crystal; space group; functional; result
EuZn2P2; P-3m1; r²SCAN+rVV10; "vL 4.83 km s⁻¹; transverse sound speed cT 2.84 km s⁻¹; Debye temperature TD 346 K"
beta-Ge3N4; -; r²SCAN+D3; average volume per atom 12.2 Å³ per atom